First-principles data

[r2SCAN+rVV10] In2SnSe (I-42d): phonon free energy at 50 K = 20 meV/atom, phonon free energy at 100 K = 12 meV/atom, phonon free energy at 200 K = -17 meV/atom, phonon free energy at 298 K = -58 meV/atom, phonon free energy at 600 K = -226 meV/atom, phonon free energy at 1000 K = -510 meV/atom
[r2SCAN+U] β-lithium iron phosphate: phonon free energy at 50 K = 86 meV/atom, phonon free energy at 100 K = 85 meV/atom, phonon free energy at 200 K = 78 meV/atom, phonon free energy at 298 K = 65 meV/atom, phonon free energy at 600 K = -8 meV/atom, phonon free energy at 1000 K = -156 meV/atom
[r2SCAN] CaLaGa3S7 (P2_1): phonon free energy at 50 K = 38 meV/atom, phonon free energy at 100 K = 34 meV/atom, phonon free energy at 200 K = 17 meV/atom, phonon free energy at 298 K = -11 meV/atom, phonon free energy at 600 K = -136 meV/atom, phonon free energy at 1000 K = -362 meV/atom
[r2SCAN] ScFe4Al8 (I4/mmm): phonon free energy at 50 K = 48 meV/atom, phonon free energy at 100 K = 47 meV/atom, phonon free energy at 200 K = 37 meV/atom, phonon free energy at 298 K = 18 meV/atom, phonon free energy at 600 K = -81 meV/atom, phonon free energy at 1000 K = -270 meV/atom